{"formula": "La2NiIr3", "sg": "R-3m", "xc": "r2SCAN meta-GGA", "interband part of Im ε(ω) at a photon energy of 3 eV": 16, "interband part of Im ε(ω) at a photon energy of 5 eV": 10}
{"formula": "Zr3MoMn8", "sg": "No. 1", "xc": "r2SCAN meta-GGA", "Bader volume averaged over Zr sites [Å3]": 15.5, "Bader volume averaged over Mo sites [Å3]": 20.2, "Bader volume averaged over Mn sites [Å3]": 15.5}
{"formula": "WMo3Te4Se4", "sg": "No. 156", "xc": "r2SCAN+rVV10", "Bader volume averaged over W sites [Å3]": 14.9, "Bader volume averaged over Mo sites [Å3]": 15.2, "Bader volume averaged over Te sites [Å3]": 28.8, "Bader volume averaged over Se sites [Å3]": 25.2}
{"formula": "La2PdAl6Si4", "sg": "No. 166", "xc": "r2SCAN meta-GGA", "average volume per atom [Å³/atom]": 21}
{"formula": "CaPd4In6", "sg": "I-42m", "xc": "r2SCAN meta-GGA", "Bader partial charge averaged over Ca sites [e]": 1.42, "Bader partial charge averaged over Pd sites [e]": -0.86, "Bader partial charge averaged over In sites [e]": 0.34}
{"formula": "C14H9BrO3S", "sg": "No. 4", "xc": "r2SCAN+rVV10", "EFG Vzz (S) [×10²¹ V/m²]": 15.9, "S-site field-gradient asymmetry parameter": 0.48, "S quadrupolar coupling constant CQ (absolute value) [MHz]": 26.7, "maximum sulfur nuclear quadrupole resonance (NQR) frequency [MHz]": 13.9, "EFG Vzz (Br) [×10²¹ V/m²]": 76.0, "Br-site field-gradient asymmetry parameter": 0.11}
{"formula": "VRu3Si2", "sg": "No. 123", "xc": "r2SCAN meta-GGA", "incompressibility [GPa]": 273}
{"formula": "Sc6Ge2AsSe3", "sg": "No. 12", "xc": "r2SCAN meta-GGA", "σ_abs/V for a small spherical nanoparticle in water at λ = 400–700 nm [μm²/μm³]": 15, "σ_abs/V for a small spherical nanoparticle in water at λ = 700–1350 nm [μm²/μm³]": 5.2}